DFT results

With HSE06 hybrid DFT, we obtain for the ordered In0.5Ga0.5P0.25Sb0.75 (11-20) surface (P3m1) (thickness t = 10.8 Å) a calculated energy gap of 1.4 eV.

With HISS, we obtain for the PtGeTe (010) surface (Pca2_1) (thickness t = 18.9 Å) a calculated direct band gap of 0.888 eV.

Calculations on the Na2TlAs (010) surface (P2_1/m) (thickness t = 6.8 Å) with HSE06 hybrid DFT yield an ionization potential (IP) of 3.8 eV.

Calculations on the Sc3GeN (100) surface (P4/mbm) (thickness t = 6.1 Å) with r2SCAN+SOC yield a near-Fermi-level density of states (DOS, window half-width ≈ 0.2 eV) of 1.041 states/eV per atom.

With r2SCAN+D3(BJ), we obtain for Ti substituting for Pd in B2 PdCu (Pm-3m) (1 in 16) a near-Fermi-level density of states (DOS, window half-width ≈ 0.4 eV) of 0.462 states/eV per atom.

Calculations on a Cd-for-In substitution (CdIn) (4-fold site) in MgLa2Zn4In3 (C222) (1 in every 9 substituted) with r2SCAN meta-GGA yield a substitutional energy of 0.6 eV.

With DFT (PBEsol), we obtain for the Ag5Cu3 (11-20) surface (R3m) (thickness t = 4.2 Å) a surface energy σ of 1.3 J m⁻².

With DFT-LDA, we obtain for Ti5In4 (I4/mmm) (remark: doubtful: it includes the strain energy of another functional's geometry) a formation energy of -0.2 eV atom⁻¹.

Calculations on the (110) surface of MoCoGa (F-43m) (5.9 Å film) with r2SCAN meta-GGA yield a surface energy σ of 2.7 J m⁻².

With r2SCAN meta-GGA, we obtain for SrIrZnSn (R3m) a near-Fermi-level density of states (DOS, window half-width ≈ 0.4 eV) of 0.408 states/eV per atom.

Calculations on Pt4NiAlCo4 (Cmmm) with r2SCAN+rVV10 (remark: doubtful: the cell and its end members may not have kept one structure) yield a mixing enthalpy with respect to Cmmm Pt4NiAl5 and Cmmm Pt4NiCo5 of -5.295 meV atom⁻¹.

Calculations on the SrAuBi (110) surface (F-43m) (thickness t = 10.0 Å) with DFT-LDA yield a CBM depth below vacuum of 2.8 eV.